rhombohedral Al1 La1 O6 Sc1 Y1 (R3, No. 146), +1.6% (0001) biaxial strain by GGA-PBEsol => lowest optical phonon at the zone centre (negative if imaginary) 116.3 cm⁻¹, mean electronic relative permittivity 4.721, long-wavelength refractive index (mean over directions) 2.173, birefringence (extraordinary less ordinary index) -0.111
WPdTe3Se (P3m1) by PET-OMAD-S (machine-learned potential) => lowest optical phonon at the zone centre (negative if imaginary) 29.19 cm⁻¹